| crystal | symmetry | system | functional | result |
|---|---|---|---|---|
| tetragonal Fe6AlGe | P4/mmm | (112) surface | DFT (r2SCAN) | adsorption energy of COOH by r2SCAN -1.49 eV; adsorption energy of HCOO by r2SCAN -2.04 eV; adsorption energy of COOH less that of HCOO by r2SCAN 0.546 eV |
| rhombohedral aluminium arsenite | R-3 | - | r2SCAN+D4 | step in the vacuum level across a free layer 0.00 eV |
| CuAlTeS | I212121 | (101) surface | DFT (r2SCAN) | surface energy 0.32 J/m² |
| rhombohedral Y2Fe17 | R-3m | (11-23) surface | DFT (r2SCAN) | surface energy 2.04 J/m² |
| monoclinic NaTlBi | C2/m | - | r2SCAN+rVV10 | density 8.15 g/cm³; energy above competing phases 20 meV/atom; cohesive energy 2.25 eV/atom; states at Fermi level 0.12 per eV per atom |
| monoclinic VIn31Sn16Se16 | P2 | (100) surface | r2SCAN+rVV10 | surface energy 0.66 J/m² |
| 2H-CuAlO2 | P63/mmc | neutral O vacancy | hybrid DFT (HSE06) | change of the net moment by a vacancy 0.00 μB |
| tetragonal Cd2TeSe | I-42d | - | hybrid DFT (HSE06) | computed least direct gap 1.47 eV |